Within r2SCAN, VRhB3 (vanadium rhodium boride) [Cmcm] is found to have a modulus of rigidity (G) of 173 GPa and a Young's modulus of 436 GPa. F3Li3MgNiO2 [P2/m] was studied in r2SCAN, where its modulus of rigidity (G) equals 74 GPa and its Young's modulus equals 182 GPa. Within r²SCAN+rVV10, ordered Ga0.5Al0.5Sb [R3m] is found to have a modulus of rigidity (G) of 33 GPa and a Young's modulus of 84 GPa. Within r2SCAN, HfTaCN [R-3m] is found to have a modulus of rigidity (G) of 187 GPa and a Young's modulus of 465 GPa.